Computed values

the reaction Ru(EtCp)2* + O* → Ru(EtCp)* + cyclo[C(CH2CH3)(O)CHCHCHCH]* on Ru(0001) precovered with 5.0 O per nm² (1.59 nm² cell) was studied in r2SCAN+rVV10//rev-vdW-DF2 (remark: the same calculation in rev-vdW-DF2 missed its lab check on clean surfaces' barriers; the clean surface's value is doubtful; DFT didn't follow the whole path; the clean surface's cell may differ in width; it binds differently on the clean surface), where its energy of the transition state less that on the clean surface, both relative to the gas equals 1.68 eV.
Within r2SCAN+rVV10//rev-vdW-DF2, the conversion of adsorbed N2H4 to 2 NH2 adsorbates on acac/Rh(111) at a surface ligand density of 1.9 nm⁻² (1.57 nm² cell, acac: acetylacetonate) (remark: the same calculation in rev-vdW-DF2 missed its lab check on clean surfaces' barriers; the slab's lower magnetic state isn't used; the clean surface's cell may differ in width) is found to have an energy of the transition state less that on the clean surface, both relative to the gas of -0.19 eV.